DFT results

At the r2SCAN+rVV10 level, the Li3NbS4 (100) surface (space group I41/amd) shows an E_surf of 0.49 J/m^2.

At the r²SCAN level, the (111) surface of YPtSb (space group F-43m) (remark: may be polar) shows an E_surf of 1.48 J/m^2.

At the r²SCAN level, the KTaTeO6 (013) surface (space group Imma) (remark: may be polar) shows an E_surf of 1.21 J/m^2.

According to r²SCAN, the chalcopyrite CaGeN2 (110) surface has an E_surf of 1.47 J/m^2.